SnSTe, atomically thin sheet
functional: PBE
cell parameter a: 3.896 Å
lattice constant b: 6.772 Å
mean nearest-neighbour distance: 2.709 Å
thickness between the outermost atoms: 3.650 Å
avg. distance from S to its 3 NNs: 2.624 Å

MgZn2Te3 (space group P3m1), neutral Te vacancy (next to 1 Mg and 3 Zn), 24-atom cell
functional: PBE+D4
theoretical widest DOS gap near the Fermi level EF: 1.382 eV
theoretical gap between the highest occupied and lowest unoccupied levels: 1.382 eV

Ta3Nb5N8 (space group Pm)
functional: WC
density of states within about 0.4 eV of the Fermi energy: 0.199 states/eV per atom

ReCoP (space group Pnma), (0 1 0) slab, 7.6-Å-thick slab
functional: PET-OMat-S (machine-learned potential)
E_surf: 2.24 J m-2

NbAs2 (space group I4/mmm), (110) surface, 7.2 Å film
functional: PBEsol
density of states within about 0.2 eV of the Fermi energy: 0.583 states/eV per atom

CoWP (space group Pnma), (0 0 1) slab, 13.5-Å-thick slab
functional: PBE
theoretical bandgap: 0.00 eV

RuIr, (0001) film, about 9 Å thick ({0001} on the underlying hexagonal axes), with Ag for the outermost Ir
functional: PBEsol
mean nearest-neighbour distance: 2.613 Å
thickness between the outermost atoms: 6.769 Å
distance from a substituted site to the nearest host atom in the film: 2.865 Å

epsilon-Fe2N-type tungsten semicarbide, neutral interstitial B atom (B_{i}), cell size N_atoms = 27
functional: r2SCAN
density of states within about 0.4 eV of the Fermi energy: 0.491 states/eV per atom

LiSbSe2, Sn substituting for Sb in a sheet, under +1% of biaxial strain in its plane, 12.5% Sn
functional: PBE+D3
remark: doubtful
E_vac − EF: 5.02 eV

SiGe (space group R-3m), O at the Ge position (O_{Ge}), 1/14 substitution
functional: MACE-MPA-0 (machine-learned potential)
substitution energy E_sub: -1.15 eV

MgIn5, film with its surfaces parallel to the (10-10) planes, thickness ≈ 10 Å, indexed as {11-20} in the underlying hexagonal cell, Al substituted for the outermost In
functional: r2SCAN+D3(BJ)-ATM
remark: doubtful
density of states within about 0.2 eV of the Fermi energy: 0.415 states/eV per atom

ZrNiGe2 (space group Pmn2_1)
functional: PBEsol
cell parameter a: 3.902 Å
lattice constant b: 5.959 Å
unit cell dimension c: 5.429 Å
mass density: 7.764 g/cc
mean nearest-neighbour distance: 2.476 Å
shortest interatomic distance d_min: 2.401 Å

PdAuSn8 (space group C222), (0 1 0) slab, 11.5-Å-thick slab
functional: LDA
theoretical bandgap: 0.00 eV

black arsenic, atomically thin sheet, number of layers: 3
functional: PBE+D3(BJ)
E_vac − EF: 4.28 eV
measured: As (R-3m): work function 3.7 eV

CoNiAl2 (space group Pmma), neutral antisite Co on the Ni sublattice (Co_{Ni}), cell size N_atoms = 32
functional: r2SCAN
density of states within about 0.4 eV of the Fermi energy: 0.372 states/eV per atom
spin polarization near EF: 4.80 %
net spin magnetization integrated over the cell: 7.558 μB
largest on-site spin moment: 1.000 μB

Zr3GeO8 (space group I-42m), Ta at the Zr position (Ta_{Zr}) (4-fold site), 1/6 substitution
functional: WC
remark: doubtful: it includes the strain energy of another functional's geometry
substitution energy E_sub: 3.28 eV

C14 Be2Mo, neutral vacancy on the Mo sublattice (V_{Mo}), 36-atom supercell, Be-rich conditions
functional: PBE
remark: doubtful: it includes the strain energy of another functional's geometry
formation enthalpy: 2.82 eV

Ti2Mo2CN (space group Imm2)
functional: PET-OMat-S (machine-learned potential)
cell volume per atom: 12.7 A^3/atom

Ge3C (space group P3m1), neutral vacancy on the Ge sublattice (V_{Ge}) (next to 3 C), cell size N_atoms = 36
functional: PBE+D3
density of states within about 0.4 eV of the Fermi energy: 0.199 states/eV per atom

MgSnO2 (space group Cm), F at the O position (F_{O}) (site 5 of 6), 1/16 substitution
functional: r2SCAN+D3(BJ)
cell parameter a: 11.95 Å
lattice constant b: 7.721 Å
unit cell dimension c: 6.057 Å
doped-site bond distance d_avg, averaged over the 4 nearest neighbours: 2.315 Å
volumetric strain based on volume per atom: 1.821 %

PdCo5NiAgIn4 (space group Pmm2)
functional: SevenNet-0 (machine-learned potential)
remark: doubtful: the cell and its end members may not have kept one structure
formation energy referenced to the Pmm2 phases of PdNi6AgIn4 and PdCo6AgIn4: 16.74 meV/atom

1T-lithium titanium disulfide (space group P-3m1), (10-10) slab, 8.8-Å-thick slab
functional: PBEsol
E_surf: 0.69 J m-2

monoclinic hafnia, (0 1 0) slab, 5.2-Å-thick slab
functional: HSE06@PBE
theoretical bandgap: 3.43 eV
measured: bulk HfO2 (monoclinic, P21/c): band gap 5.8 eV

Ga2AlPAs2 (space group Pm)
functional: PBEsol
cell parameter a: 6.851 Å
lattice constant b: 3.958 Å
unit cell dimension c: 9.683 Å
mass density: 4.393 g/cc
mean nearest-neighbour distance: 2.400 Å
angle between the a and c axes of the conventional cell: 90.02 °